Computed values

the reaction MoO(OH)Br2* → MoOBr2* + OH* on Mo(111) by rev-vdW-DF2 (remark: this method missed its lab check) -> activation barrier from the adsorbed reactant 0.29 eV
w-AlN, Ge atom occupying a N lattice site (Ge$_{N}$), charge +2, spin 3/2, about C3v symmetry, nucleus: Ge with 4 Al at 2.40 to 2.44 Å, part of the defect and with the most spin by DD-PBE0 on HSE06 geometries (remark: the isotropic part lacks core polarization) -> isotropic ⁷³Ge hyperfine coupling a 7.38 MHz, axial ⁷³Ge hyperfine coupling b (A∥ = a + 2b) 0.33 MHz
one F atom on free-standing monolayer 1H-MoS2 with O in place of one S of the upper face by rev-vdW-DF2 on r2SCAN+rVV10 geometries (remark: barely checked against measurements) -> binding energy (at its deepest site, against the free atom, positive if bound) 1.72 eV, energy relative to ½ F2 (at its deepest site) -0.55 eV
non-crystalline In–Ga–Zn oxide with [In]:[Ga]:[Zn] = 2:1:1, In atom (bonded to 5 O; 3.02 Å from the defect) at interstitial H (charge +1; as a hydroxyl; nearest metals Ga at 2.5 Å, Zn at 2.6 Å, In at 2.7 Å, Zn at 2.8 Å and In at 3.0 Å) by r²SCAN (remark: such values missed their lab check, which had only other elements; a learned potential made the glass; includes a lasting rearrangement of the glass) -> quadrupole coupling C_Q of ¹¹⁵In 201 MHz, field-gradient asymmetry η 0.77
gaseous Cr(acac)3, name: tris(acetylacetonato)chromium by ωB97M-V//ωB97X-D3(BJ) (remark: spin-contaminated) -> C 2p share of the orbital emptied by vertical ionization 48 %, O 2p share of the orbital emptied by vertical ionization 39 %, Cr 3d share of the orbital emptied by vertical ionization 9 %, root-mean-square radius of the orbital emptied by vertical ionization 1.9 Å
methyl-terminated OSG (SiCOH) with Me/Si ≈ 0.33 (Si$_{30}$C$_{10}$O$_{55}$H$_{30}$ cell), reaction Si-CH3 + H2 → Si-H + CH4 of one molecule with one Si-CH3 bond, TS for breaking one 1.84 Å Si-C bond singled out for low TS energy, attacked Si center bearing 3 O and 1 C, outgoing C attached to 3 H and 1 Si with its other bonds 109°, 110° and 115° from the one that breaks by r2SCAN+rVV10 (remark: the glass is a bond-switching model; other bonds change too) -> Bader charge of the attacked Si 3.19 e, Bader charge of the leaving C -0.54 e, Bader charge of the molecule's attacking H -0.51 e, Bader charge of the transferred H 0.12 e
gas-phase reaction ZrCl3Br → ZrCl2Br + Cl by a collision-limit estimate on CCSD(T)//PBE0-D3(BJ) (remark: not checked against measurements) -> log10 of an upper bound on the high-pressure rate constant in s⁻¹ (200 °C) -34.5, log10 of an upper bound on the high-pressure rate constant in s⁻¹ (300 °C) -25.5, log10 of an upper bound on the high-pressure rate constant in s⁻¹ (400 °C) -19.2
reaction NiCl* + H* → Ni* + HCl* on Ni/Si-terminated NiSi(111) by harmonic transition-state theory on r2SCAN+rVV10//rev-vdW-DF2 (remark: the same calculation in rev-vdW-DF2 missed its lab check on barriers) -> log10 of the forward rate constant in s⁻¹ (200 °C, per site at unit coverages) -11.2, log10 of the forward rate constant in s⁻¹ (300 °C, per site at unit coverages) -6.9, log10 of the forward rate constant in s⁻¹ (400 °C, per site at unit coverages) -3.8, log10 of the backward rate constant in s⁻¹ (300 °C, per site at unit coverages) 9.3